r2SCAN predicts that a neutral Sr vacancy in SrCoSi (P4/nmm) (24-atom cell) has an average DOS within approximately ±0.4 eV of the Fermi level of 0.579 states/eV per atom. MEAM (force field) gives Fe₃Co₂(110) surface (P4/mmm, tetragonal) (d_slab = 4.0 Å) a surface energy per unit area of 2.3 J m⁻². PBEsol gives AgInHfS₃(110) surface (Cmcm, orthorhombic) (d_slab = 7.0 Å) an ionization potential (IP) of 5.0 eV. PBEsol gives LaScPd₂Ga₂(101̄0) surface (P3̄m1, trigonal) (d_slab = 3.8 Å) a surface energy per unit area of 1.6 J m⁻². SevenNet-0 (machine-learned potential) predicts that Sc₃Pd₂Ni(101̄0) surface (P3̄m1, trigonal) (d_slab = 7.9 Å) has a surface energy per unit area of 1.1 J m⁻². PBEsol gives a (11-20) film of BaAgSi (about 11 Å thick (on the ordered crystal's own axes)) a unit-cell edge length a of 7.577 Å, a unit-cell edge length b of 9.729 Å, a mean NN distance of 2.765 Å and a geometric thickness (center to center of the outermost atoms) of 8.798 Å. WC predicts that the (101) surface of Ta2Al (I4/mcm) (13.9 Å film) has a computed electronic band gap of 0.0 eV. Measurements on bulk Ta2Al (P42/mnm) find a band gap of 0 eV (metallic, no gap). PBEsol+SOC predicts that a Si substitutional on Sn in SnGe₆ (P1̄, triclinic) (1 out of 4) (remark: doubtful: it includes the strain energy of another functional's geometry) has an energy of substitution of 0.0 eV.